{"compound": "Mo on AlGaAs2(110)", "method": "DFT-r2SCAN", "interfacial energy [J m⁻²]": 1.28}
{"compound": "AlGaAs2 (001)–TaSi2 interface", "method": "DFT-r2SCAN", "interfacial energy [J m⁻²]": 1.64}